First-principles data

formula & space group & system & method & remark & surface energy [J/m²] \\
\hline
MgAl & Fd-3m & (001) surface, 4.2 Å film & AM05 & - & 0.98 \\
MgPb & #123 & (110) surface, 10.4-Å-thick slab & PBE & - & 0.41 \\
Pt2GeSi & Pmn21 & (010) surface, 11.6 Å film & SevenNet-l3i5 (machine-learned potential) & - & 0.92 \\
Fe$_{5}$Co$_{4}$Ni & #123 & (110) surface, 7.9-Å-thick slab & WC & doubtful: it includes the strain energy of another functional's geometry & 2.77 \\
In$_{2}$AsSb & #156 & (11$\bar{2}$0) surface, 6.7-Å-thick slab & PBE+D3(BJ) & doubtful: it includes the strain energy of another functional's geometry & 0.51 \\
Au$_{2}$In$_{3}$Sn & #160 & (11$\bar{2}$0) surface, 4.6-Å-thick slab & PBEsol & - & 0.68 \\
hexagonal MoP & - & (11$\bar{2}$0) surface, 6.4-Å-thick slab & PW91 & doubtful: it includes the strain energy of another functional's geometry & 2.31 \\
Ga3P2As & I-4m2 & (100) surface, 7.7 Å film & LDA & - & 0.91 \\
CaB$_{6}$ & #221 & (110) surface, 11.7-Å-thick slab & PBEsol & - & 3.12 \\
NiFe & #166 & (11$\bar{2}$0) surface, 8.7-Å-thick slab & EAM (force field) & - & 1.85 \\
layered LiMoO2 & R-3m & (11-20) surface, 6.9 Å film & revPBE & doubtful: it includes the strain energy of another functional's geometry & 1.45 \\
HfTaN$_{2}$ & #187 & (11$\bar{2}$0) surface, 6.0-Å-thick slab & r2SCAN & - & 2.46 \\